Simulation summary

- hydroxylated monoclinic HfO2 (-111) with terminal and bridging OH densities of 2.3 and 2.3 nm⁻² respectively, reaction O-H* + BBr3 → O-BBr2* + HBr (first ligand exchange), 1.31 nm² supercell: r2SCAN+rVV10 length of the newly formed B–O bond in the product 1.30 Å